Calculated properties

An In atom (neighbours O at 2.11, 2.15, 2.17, 2.17, 2.21 and 2.34 Å; nearest metal Zn at 3.06 Å; 5.49 Å from the defect) at an O vacancy holding one H (charge 0; as H on metal; the missing O was bonded to 1 In and 3 Zn; nearest metals In at 1.6 Å, Zn at 2.2 Å, Zn at 2.3 Å, Zn at 3.0 Å and In at 3.2 Å) in InGaZnO₄ with an amorphous structure was studied in r2SCAN meta-GGA (remark: not checked against measurements; a learned potential made the glass; it may ionize in a larger cell; this method's Ga and In couplings were 30 to 70% too small in two measured radicals; the isotropic part lacks core polarization; this form is never the stable one in HSE06), where its A_iso(¹¹⁵In) equals 217 MHz, its ¹¹⁵In A-tensor principal value (smallest by absolute value) equals 213 MHz, its ¹¹⁵In hyperfine interaction along the principal axis of second-strongest coupling equals 213 MHz and its ¹¹⁵In HFCC (largest-magnitude principal component) equals 225 MHz.